{"formula": "rearranged configuration of a-Ta2O5 with surface OH after HF adsorption at 6.3 molecules/nm²", "case": "1.27 nm² supercell", "xc": "r2SCAN+rVV10", "remark": "a rebuilt layer, which a real surface needn't reach; one patch of a glass that a learned potential made", "vacuum-level shift ΔE_vac from the unmodified surface, with the slab-interior potential as reference [eV]": 1.12}
{"formula": "pristine Cu2O(111)", "case": "ordered monolayer of the carboxylic acid C9H18O2 (R-COOH → RCOO* + H*, R = octyl, H* on a surface anion)", "xc": "rev-vdW-DF2", "remark": "this kind of calculation missed its lab check; a non-stoichiometric surface may be more stable; at one density or more, not every molecule is bonded to the surface; at one density or more, protons moved, so the layer isn't quite the equation's product; at one density or more, includes a rearrangement of the surface", "energetically most favourable coverage on a per-molecule basis, of 3.23 and 4.84 [molecules/nm²]": 3.23}
{"formula": "reaction N2* → 2 N* on Si-terminated ZrSi2(021) (axes c < a < b)", "xc": "harmonic transition-state theory on RPBE//rev-vdW-DF2", "base-10 logarithm of the forward reaction rate constant in s⁻¹ at 200 °C": -2.9, "base-10 logarithm of the forward reaction rate constant in s⁻¹ at 300 °C": -0.4, "base-10 logarithm of the forward reaction rate constant in s⁻¹ at 400 °C": 1.4, "log10 of the reverse rate constant in s⁻¹ at 300 °C, per site at unit coverages": -12.4, "log10 of the reactive sticking coefficient at 300 °C": -16.3}
{"formula": "elementary step RhF3* + * → RhF2* + F* on Rh(111)", "xc": "harmonic transition-state theory on RPBE//rev-vdW-DF2", "remark": "the saddle is mainly another motion than the bond's breaking", "base-10 logarithm of the forward reaction rate constant in s⁻¹ at 200 °C": 6.6, "base-10 logarithm of the forward reaction rate constant in s⁻¹ at 300 °C": 7.6, "base-10 logarithm of the forward reaction rate constant in s⁻¹ at 400 °C": 8.4, "log10 of the reverse rate constant in s⁻¹ at 300 °C, per site at unit coverages": 8.3}
{"formula": "the gas-phase dissociative ionization e⁻ + ZrCp2Cl2 → ZrCpCl2⁺ + Cp + 2 e⁻", "xc": "PBE0-D3(BJ)//ωB97X-D3(BJ)", "remark": "not checked against measurements", "0 K thermochemical limit for the reaction [eV]": 10.53}
{"formula": "adsorbed SiBr3I on the silicon-terminated (210) surface of TiSi (indexed with b < c < a)", "xc": "rev-vdW-DF2", "remark": "this method missed its lab check on binding energies; some starts fell apart, so it may be short-lived", "adsorption free energy in the harmonic approximation at 200 °C and 10 Pa [eV]": 0.37, "adsorption free energy in the harmonic approximation at 300 °C and 10 Pa [eV]": 0.63, "adsorption free energy in the harmonic approximation at 400 °C and 10 Pa [eV]": 0.89}
{"formula": "interfacial B at coincident Rh(111)/w-AlN(000-1) (N-terminated)", "case": "interfacial solute density of one atom per 0.75 nm², 4:3 surface cells in coincidence at 30°, AlN side strained by -0.1% and -0.1%", "xc": "PBEsol", "remark": "not checked against measurements; an idealized interface, with no sites tried inside the AlN", "segregation energy at the most stable site, relative to an interstitial site in bulk Rh (negative = favorable segregation) [eV]": -0.25}
{"formula": "(0001) face of beta-Si3N4 bearing 6.0 NH2 and 6.0 NH species per square nanometre", "case": "surface N atom (bonded to H, N and 2 Si; donating an H bond to N; 1.4 Å below the adsorbate-free surface's top heavy atom) beside reacted XeF2 (split into Xe (with no bond to the surface), F (with no bond to the surface) and F (on Si)), at a coverage of 0.67/nm²", "xc": "PBEsol ΔSCF on r2SCAN+rVV10 geometries", "remark": "its lab check passed, but had no case like this; other products may be lower", "nitrogen 1s ionisation energy referred to the adsorbate-free surface's vacuum level after calibration against a single measured line [eV]": 403.80, "nitrogen 1s core-electron binding energy shift (ΔCEBE) from the same level in the substrate [eV]": 3.25}
{"formula": "WF6 adsorbed on Si0.5Ge0.5(100), with OH on each dimer's Si and H on its Ge, on alternate sides of the row", "case": "coverage 0.82 per nm², intact", "xc": "r2SCAN+rVV10", "remark": "one random arrangement of the alloy", "net atoms-in-molecules (Bader) charge on the adsorbate [e]": -0.23, "vacuum level shift upon adsorption [eV]": 0.66}
{"formula": "a-In–Ga–Zn–O with cation ratio In:Ga:Zn = 10:1:1", "case": "O atom (bonded to 1 In and 2 Ga; 3.41 Å from the defect) at an O vacancy holding two H (charge +2; as one H on metal and a hydroxyl; the missing O was bonded to 3 In; nearest metals In at 1.8 Å, In at 2.3 Å, In at 2.3 Å, In at 3.2 Å and In at 3.6 Å)", "xc": "HSE06 on r2SCAN geometries", "remark": "such values missed their lab check; a learned potential made the glass", "¹⁷O C_Q [MHz]": 5.68}
{"formula": "formation of MoO* and H2O* from MoO(OH)* and H* on the (001) facet of β-Mo2N terminated by both molybdenum and nitrogen", "xc": "RPBE//rev-vdW-DF2", "remark": "the program warned about an electronic state; the saddle is only one stage's, and another may be higher; DFT didn't follow the whole path", "activation barrier with respect to the separately adsorbed reactants [eV]": 2.26}
{"formula": "H at the Σ17 (410)[001] symmetric tilt grain boundary in fcc Cu", "case": "1.26 at/nm² of solute", "xc": "RPBE", "remark": "the same calculation in r2SCAN missed its lab check", "ΔE_seg of the lowest-energy segregation site vs. the most stable bulk Cu site (negative = favourable) [eV]": -0.22}
{"formula": "Ti", "sg": "P63/mmc", "case": "B trapped at a vacancy, B next to 12 Ti, including the vacancy's formation, B taken from B2H6 with release of H2", "xc": "r2SCAN+rVV10 on rescaled r2SCAN geometries", "remark": "not checked against measurements", "heat of solution without zero-point correction [eV]": 0.86, "E_sol incl. r2SCAN ZPE [eV]": 0.45}
{"formula": "gaseous IrO2Br2", "case": "name: dibromodioxoiridium", "xc": "ωB97M-V//ωB97X-D3(BJ)", "E(cation, optimized) − E(cation, neutral geometry) [eV]": -0.27, "energy change on structural relaxation of the anion after vertical electron attachment [eV]": -1.20}
{"formula": "gallium nitride", "case": "substitutional F on the N site neighboring substitutional F on the N site, charge +2, atom: F with 3 Ga at 2.03 to 2.11 Å, 1 N at 2.51 Å and 1 F at 2.53 Å, part of the defect", "xc": "PBEsol ΔSCF on r2SCAN geometries", "remark": "such values missed their lab check, which had only other elements", "F 1s XPS chemical shift vs. F on the N site (q = +2) [eV]": -0.86}
{"formula": "the aqueous conversion of [FeF(OH)(H2O)4] (octahedral, quintet) to [FeF(OH)(H2O)3] (square pyramidal, quintet)", "case": "balanced by liquid water", "xc": "r2SCAN-D4/SMD//B3LYP-D4 with no outer waters", "remark": "not checked against measurements", "standard free energy change ΔG° at 25 °C [kJ mol⁻¹]": -2.1}
{"formula": "single N-for-O substitution in an amorphous oxide with cation composition In:Ga:Zn = 3:1:2", "case": "fourfold O site in the pristine host, with Ga at 1.95 Å and In at 2.08, 2.19 and 2.27 Å", "xc": "HISS", "remark": "a learned potential made the glass; not checked against measurements, and a related check on crystals missed; one site in one model", "(+/-) thermodynamic transition level below the conduction band edge [eV]": 0.95, "(+/-) thermodynamic transition level above the valence band edge [eV]": 2.22}
{"formula": "Ru(0001) surface with a monolayer of hydrogen adsorbed at fcc hollow sites", "case": "reacted 3-hexyne (turned into C6H11 (with H from the slab, on H and Ru)), at a coverage of 0.99/nm²", "xc": "r2SCAN on r2SCAN+rVV10 geometries", "remark": "other products may be lower", "work function (WF) of the surface with the adsorbed species [eV]": 4.40}
{"formula": "a-SiO2 (4.1 OH/nm²)", "case": "reaction [C6H4N3]* + HfCl4 → Cl* + [C6H4N3]HfCl3 at a full inhibitor layer of benzotriazole (bound by benzotriazole + OH* → C6H4N3* + H2O; 2.1 per nm²), less one molecule per cell,, 1.45 nm² supercell, gas pressure 10 Pa", "xc": "transition-state theory on optB88-vdW//r2SCAN+rVV10", "remark": "not checked against measurements; an unconfirmed saddle; one patch of a glass that a learned potential made; the reference layer relaxed to a lower form; the slab has a lower form; with estimated vibrations", "log10(r_net / s⁻¹) per site at 150 °C, competing reactions neglected": -7.9, "log10(r_net / s⁻¹) per site at 250 °C, competing reactions neglected": -3.2, "log10(r_net / s⁻¹) per site at 350 °C, competing reactions neglected": -2.1}
{"formula": "hydrogen-covered Si(001)-(2×1) surface, apart from the reaction site, with one tin atom directly underneath that site", "case": "reaction Si2H6(g) → SiH3* + SiH3* (dissociative adsorption) at the two atoms of one dimer (bare Si and bare Si), 2.36 nm² supercell", "xc": "transition-state theory on HSE06-D3(BJ)//r2SCAN+rVV10", "remark": "r2SCAN+rVV10 missed its lab check on barriers", "log k (base 10, s⁻¹) referenced to the adsorbed state, T = 800 °C": 10.0, "log k (base 10, s⁻¹) referenced to the adsorbed state, T = 1000 °C": 10.5}
{"formula": "HF* → F* + H* on Si-terminated NbSi2(10-12)", "xc": "r2SCAN+rVV10//rev-vdW-DF2", "remark": "not checked against measurements", "energy of reaction with all species adsorbed separately [eV]": -1.71}
{"formula": "amorphous InGaZnO4", "case": "In atom (bonded to 6 O; 3.94 Å from the defect) at an O vacancy holding one H (charge -1; as H on metal; the missing O was bonded to 1 In, 1 Ga and 1 Zn; nearest metals Ga at 1.8 Å, Zn at 2.1 Å, In at 2.6 Å, Zn at 2.7 Å and Zn at 3.3 Å)", "xc": "r2SCAN", "remark": "such values missed their lab check, which had only other elements; a learned potential made the glass; it may ionize in a larger cell; metals trap two of the electrons, and in HSE06 such forms are almost never as stable as charge +1; includes a lasting rearrangement of the glass; the sign means little, as η is near 1", "¹¹⁵In nuclear quadrupole coupling constant (C_Q) [MHz]": -211, "EFG asymmetry parameter η": 0.95}
{"formula": "free pair of neutral fluorine and yttrium atoms", "case": "lowest potential curve found, separated-atom asymptote set to zero", "xc": "scalar-relativistic r2SCAN", "remark": "not checked against measurements", "interaction energy at a separation of 1.6 Å [eV]": -4.666}
{"formula": "amorphous In-Ga-Zn oxide (In:Ga:Zn = 1:1:2)", "case": "Zn atom (bonded to 4 O; 2.58 Å from the defect) at interstitial H (charge -1; as a hydroxyl; nearest metals Zn at 2.4 Å, Zn at 2.5 Å, Zn at 2.6 Å, In at 2.8 Å and Zn at 3.1 Å)", "xc": "HSE06 on r2SCAN geometries", "remark": "such values missed their lab check; a learned potential made the glass; it may ionize in a larger cell; metals trap two of the electrons, and in HSE06 such forms are almost never as stable as charge +1", "zinc-67 quadrupolar coupling C_Q [MHz]": -28.8}